Simulation summary

At the DFT-r2SCAN level, Sc16RuGa6Al9 (space group I4/mmm, tetragonal) shows a formation energy from the elements of -0.55 eV per atom.

At the rev-vdW-DF2 level, GaSnSe2 (space group P3m1, trigonal) shows a magnetic moment of 0.00 μB per atom.